| Crystal | Symmetry | System | Functional | Remark | Result |
|---|---|---|---|---|---|
| Au2Ag5Zn4 | C2/m | Ni substituting for Zn (next to 7 Ag, 2 Au and 3 Zn), 1 in 12 | HSE | - | DOS within ~0.4 eV of E$_{F}$ 0.232 states/eV per atom |
| C$_{6}$Ge$_{4}$SiSn$_{5}$ | Cm | - | PBEsol+D3(BJ) | - | DOS within ~0.4 eV of E$_{F}$ 0.095 states/eV per atom |
| Cu3Sn2Bi | P63/mmc | - | r²SCAN | - | DOS within ~0.4 eV of E$_{F}$ 0.385 states/eV per atom |
| Cu$_{4}$Ti | I4/m | point defect $\mathrm{Mo_{Ti}}$, 1/6 substitution | r²SCAN | - | DOS within ~0.4 eV of E$_{F}$ 0.562 states/eV per atom |
| CaPt$_{2}$ | P6$_{3}$/mmc | neutral point defect $\mathrm{B_{i}}$, 36 atoms per supercell | GGA-PBEsol | - | DOS within ~0.4 eV of E$_{F}$ 0.534 states/eV per atom |
| AuCa$_{3}$Ge$_{2}$In$_{3}$ | P31m | neutral point defect $\mathrm{Au_{Ge}}$, 27 atoms per supercell | HSE | - | DOS within ~0.4 eV of E$_{F}$ 0.217 states/eV per atom |
| lacunar spinel AlMo$_{4}$S$_{8}$ | F$\bar{4}$3m | - | GGA-PBEsol | - | DOS within ~0.4 eV of E$_{F}$ 0.521 states/eV per atom; spin polarization near the Fermi level -4.32 %; highest spin magnetic moment among all atomic sites 0.074 Bohr magnetons |
| InNbV$_{4}$ | F$\bar{4}$3m | neutral point defect $\mathrm{Nb_{In}}$, 24 atoms per supercell | GGA-PBEsol | - | DOS within ~0.4 eV of E$_{F}$ 1.168 states/eV per atom |
| L12 MnNi$_{3}$ | Pm$\bar{3}$m | point defect $\mathrm{Fe_{Ni}}$, 1/24 substitution | HSE | - | DOS within ~0.4 eV of E$_{F}$ 0.309 states/eV per atom; spin polarization near the Fermi level -34.08 %; total magnetization of the cell 50.01 Bohr magnetons; highest spin magnetic moment among all atomic sites 3.956 Bohr magnetons |
| CoFe$_{2}$MnNi$_{6}$ | P2$_{1}$/m | - | r²SCAN | - | DOS within ~0.4 eV of E$_{F}$ 0.571 states/eV per atom; spin polarization near the Fermi level -43.84 %; highest spin magnetic moment among all atomic sites 3.611 Bohr magnetons; energy of mixing ΔE$_{mix}$ (reference states: MnFe$_{3}$Ni$_{6}$ and MnCo$_{3}$Ni$_{6}$, both in space group P21/m) -23.27 meV atom⁻¹ |
| Al$_{2}$CoCuNi | P3m1 | point defect $\mathrm{Li_{Cu}}$, 1/6 substitution | GGA-PBEsol | - | DOS within ~0.4 eV of E$_{F}$ 0.600 states/eV per atom |
| LaPSY | R3m | - | r²SCAN+SOC | - | DOS within ~0.4 eV of E$_{F}$ 0.319 states/eV per atom |
| CuMg$_{5}$Rh$_{6}$ | C2/m | point defect $\mathrm{Au_{Rh}}$ (next to 2 Cu, 6 Mg and 6 Rh), 1/12 substitution | HSE03 | - | DOS within ~0.4 eV of E$_{F}$ 0.465 states/eV per atom |
| Al$_{2}$C$_{3}$Nb$_{2}$Ti$_{3}$ | R$\bar{3}$m | - | HSE12s | - | DOS within ~0.4 eV of E$_{F}$ 0.278 states/eV per atom |
| P$_{2}$Pd$_{7}$SnTe$_{2}$ | I4/mmm | point defect $\mathrm{Sb_{Te}}$, 1/4 substitution | r²SCAN | doubtful: the average over energy may be far from the value at the Fermi level itself, and can even change the other way | DOS within ~0.4 eV of E$_{F}$ 0.378 states/eV per atom |
| Hf2ZrNi4Si4 | C2/m | neutral Hf vacancy, 33-atom cell | r²SCAN+rVV10 | - | DOS within ~0.4 eV of E$_{F}$ 0.456 states/eV per atom |